Calculated properties

r2SCAN with semicore states run on amorphous InGaZnO4 (a-InGaZnO4), Zn atom (bonded to 4 O at 1.93 to 2.07 Å), pristine structure from quench run 4 (remark: such values missed their lab check; a learned potential made the glass) finished: C_Q (e²qQ/h) of ⁶⁷Zn = 17.4 MHz